{"compound": "Ba2PrRuO6", "space_group": "C2/m", "method": "HSE", "high-frequency dielectric constant": 5.03, "refractive index": 2.24, "birefringence δ": 0.010, "normal-incidence reflectivity from ε_∞": 0.147, "electronic polarisability [Å³ per formula unit]": 21.3}